Computed values

## VMoNi4 (space group C2/m)
DFT (PBE) results
a: 4.451 Å
b-axis lattice constant: 7.658 Å
lattice parameter c: 4.449 Å
theoretical density: 8.866 g/cm3
mean nearest-neighbour distance: 2.537 Å
conventional unit cell angle β: 109.4 deg

## MoCrS2Se2 (space group P3m1, No. 156), I on the Se site (next to 3 Mo), 12.5% I doping
PBE+D3(BJ) results
a: 3.181 Å
lattice parameter c: 12.42 Å
average distance from the dopant site to its 3 nearest neighbors: 2.771 Å
relative variation of the volume per atom: 1.907 %

## IrCuAl2 (space group Cmme, No. 67), Pb on the Al site (12-fold site), 1/16 substitution
DFT (PBE) results
a: 5.203 Å
b-axis lattice constant: 8.174 Å
lattice parameter c: 5.281 Å
average distance from the dopant site to its 12 nearest neighbors: 2.828 Å
relative variation of the volume per atom: 2.980 %

## TaNbVN3 (space group P-6, No. 174), S on the N site, 11.1% S doping
DFT (PBEsol) results
a: 5.168 Å
lattice parameter c: 2.849 Å
average distance from the dopant site to its 5 nearest neighbors: 2.299 Å
relative variation of the volume per atom: 5.647 %

## ordered Mg0.5Zn0.5O (space group P4/mmm, No. 123), La on the Mg site, 1/8 substitution
r2SCAN meta-GGA results
a: 3.082 Å
lattice parameter c: 4.342 Å
average distance from the dopant site to its 6 nearest neighbors: 2.345 Å
relative variation of the volume per atom: 8.281 %

## Al3InN4 (space group Pm-3m)
DFT (PBE) results
a: 4.284 Å

## KAlGeO4 (space group P31c, No. 159), Ga on the Ge site, 1/6 substitution
DFT (PBEsol) results
a: 5.273 Å
lattice parameter c: 9.020 Å
average distance from the dopant site to its 4 nearest neighbors: 1.831 Å
relative variation of the volume per atom: 0.847 %

## CuPt-ordered InGaAs2 (space group R3m), Cd substituting for Ga, 1 in 7
DFT (PBE) results
a: 4.229 Å
lattice parameter c: 20.91 Å
average distance from the dopant site to its 4 nearest neighbors: 2.669 Å
relative variation of the volume per atom: 1.082 %

## ordered In0.5Ga0.5S (space group P-3m1, No. 164)
r2SCAN+D3(BJ) results
a: 3.714 Å
lattice parameter c: 16.00 Å
theoretical density: 4.322 g/cm3
mean nearest-neighbour distance: 2.428 Å
mean interlayer distance: 8.000 Å

## trigonal Te (space group P3121)
PBE+D3(BJ) results
a: 4.316 Å
lattice parameter c: 5.967 Å
lab value: a = 4.45, c = 5.93 Å (298 K)

## SnCuO2, isolated sheet
DFT-LDA results
a: 3.737 Å
thickness between the outermost atoms: 1.524 Å

## scandium oxide (space group R-3c, No. 167), Al on the Sc site, 1/16 substitution
DFT (PBEsol) results
a: 5.290 Å
lattice parameter c: 14.08 Å
average distance from the dopant site to its 6 nearest neighbors: 1.982 Å
relative variation of the volume per atom: -1.699 %